Q: What does r2SCAN+rVV10 give for a (100)-oriented SnRh3 surface (I4/mmm) (4.0 Å film) (remark: doubtful: it includes the strain energy of another functional's geometry)?
A: The surface energy is 2.20 J/m2.

Q: What does MS-PBEl give for a (10-10)-oriented Ru2Mo3Nb4 surface (P-3m1) (7.7 Å film) (remark: doubtful: it includes the strain energy of another functional's geometry)?
A: The surface energy is 2.87 J/m2.

Task: estimate the SevenNet-l3i5 (machine-learned potential) result for a (110)-oriented Heusler InAu2Y surface (4.9 Å film).
Answer: surface energy 0.67 J/m2

Task: estimate the HISS result for a (010)-oriented Pd2Y7S2 surface (Imm2) (22.3 Å film) (remark: doubtful: it includes the strain energy of another functional's geometry).
Answer: surface energy 1.43 J/m2